First-principles data

Formula; Space group; Case; Functional; Remark; Result
Zn₄SeTe₂S; Cm; +0.8% axial strain in the [001] direction; Stillinger-Weber (force field); -; "energy relative to the unstrained cell 0.418 meV/atom; uniaxial stress, positive in tension 0.685 GPa"
Zn₂Hg₂S₃Te; R3m; biaxially strained by +1% in the (112̄0) plane; SOGGA; -; "energy relative to the unstrained cell 1.150 meV/atom; mean in-plane stress, positive in tension 0.909 GPa"
CdCu₂SiS₄; Pmn2₁; biaxially strained by +0.75% in the (010) plane; SevenNet-l3i5 (machine-learned potential); -; "energy relative to the unstrained cell 0.767 meV/atom; mean in-plane stress, positive in tension 0.838 GPa"
Al₆In₂Sb₅As₃; P3m1; biaxially strained by -1.5% in the (0001) plane; PET-OMAD-S (machine-learned potential); -; "energy relative to the unstrained cell 4.416 meV/atom; mean in-plane stress, positive in tension -1.716 GPa"
enargite-type copper selenophosphate; -; +3% axial strain in the [100] direction; SevenNet-l3i5 (machine-learned potential); -; "energy relative to the unstrained cell 2.445 meV/atom; uniaxial stress, positive in tension 1.243 GPa"
Al₂Ga₄PSb₅; R3; ε_biax = -4.5% in the (101̄0) plane, all other strains zero; DFT-PBEsol; -; "energy relative to the unstrained cell 51.26 meV/atom; mean in-plane stress, positive in tension -7.121 GPa"
Ga7P5Sb2; R3m; +1.5% biaxial strain in the (10-10) plane, other dimensions held; SevenNet-l3i5 (machine-learned potential); -; "energy relative to the unstrained cell 4.605 meV/atom; mean in-plane stress, positive in tension 2.061 GPa"
Zn₃Hg₂Cd₃S₈; P3m1; -1% axial strain in the [0001] direction; Stillinger-Weber (force field); -; "energy relative to the unstrained cell 0.742 meV/atom; uniaxial stress, positive in tension -1.046 GPa"
ordered Cd₀.₈Hg₀.₂O; C2/m; biaxially strained by +1.2% in the (001) plane; SevenNet-0 (machine-learned potential); -; "energy relative to the unstrained cell 1.714 meV/atom; mean in-plane stress, positive in tension 1.569 GPa"
hexagonal Mn₅Ge₃; P6₃/mcm; biaxially strained by -1.2% in the (0001) plane; CHGNet 0.3.0 (machine-learned potential); -; "energy relative to the unstrained cell 2.311 meV/atom; mean in-plane stress, positive in tension -2.195 GPa"
In₂CO; R3̄m; biaxially strained by -0.8% in the (0001) plane; PET-MAD-S 1.6 (machine-learned potential); -; "energy relative to the unstrained cell 1.609 meV/atom; mean in-plane stress, positive in tension -2.157 GPa"
C₄Cl₄S₃; P1̄; ε_biax = +1.5% in the (001) plane, all other strains zero; r2SCAN+rVV10; -; "energy relative to the unstrained cell 0.759 meV/atom; mean in-plane stress, positive in tension 0.379 GPa"
calcium selenite; P2₁/c; biaxially strained by +1.5% in the (010) plane; MACE-MPA-0 (machine-learned potential); -; "energy relative to the unstrained cell 1.829 meV/atom; mean in-plane stress, positive in tension 1.254 GPa"
bismuth tetroxide; C2/c; biaxially strained by +1.5% in the (100) plane; MACE-MPA-0 (machine-learned potential); -; "energy relative to the unstrained cell 2.877 meV/atom; mean in-plane stress, positive in tension 1.907 GPa"
α2-trititanium aluminide; -; ε_biax = +1% in the (112̄0) plane, all other strains zero; r2SCAN+D3(BJ)-ATM; -; "energy relative to the unstrained cell 2.930 meV/atom; mean in-plane stress, positive in tension 2.840 GPa"
Mn2Al3Ga3; C222; +2.4% biaxial strain in the (001) plane, other dimensions held; PET-OMat-S (machine-learned potential); -; "energy relative to the unstrained cell 12.56 meV/atom; mean in-plane stress, positive in tension 5.370 GPa"
PbPd₂Sc₂; P4/mbm; biaxially strained by +1.5% in the (110) plane; DFT-PBEsol; doubtful; energy relative to the unstrained cell 4.006 meV/atom
AlCuTi₂; P2₁/m; -1.2% axial strain in the [100] direction; EAM (force field); doubtful: it relaxed to a cell whose proportions differ from the given one's by over 8%; "energy relative to the unstrained cell 0.176 meV/atom; uniaxial stress, positive in tension -0.323 GPa"
SnHfO₄; Pmn2₁; +3% axial strain in the [001] direction; r2SCAN+rVV10; -; "energy relative to the unstrained cell 4.439 meV/atom; uniaxial stress, positive in tension 4.120 GPa"
ZnHg₂Cd₂Se₃S₂; Cm; biaxially strained by +1% in the (100) plane; PET-OMat-S (machine-learned potential); -; "energy relative to the unstrained cell 1.250 meV/atom; mean in-plane stress, positive in tension 0.726 GPa"
Cu₅Ni₃; P4mm; -1% axial strain in the [110] direction; PET-OMat-S (machine-learned potential); -; "energy relative to the unstrained cell 0.644 meV/atom; uniaxial stress, positive in tension -1.885 GPa"
zinc(II) sulfide; P3m1; ε_biax = +2% in the (101̄0) plane, all other strains zero; Stillinger-Weber (force field); -; "energy relative to the unstrained cell 7.571 meV/atom; mean in-plane stress, positive in tension 2.951 GPa"
SrNa₂Se₂; P3̄m1; biaxially strained by +2% in the (112̄0) plane; MACE-MPA-0+D3(BJ) (machine-learned potential); -; "energy relative to the unstrained cell 4.309 meV/atom; mean in-plane stress, positive in tension 1.242 GPa"
CuIn5; P4/mmm; -4.5% biaxial strain in the (100) plane; r2SCAN+D3(BJ)-ATM; doubtful; energy relative to the unstrained cell 17.93 meV/atom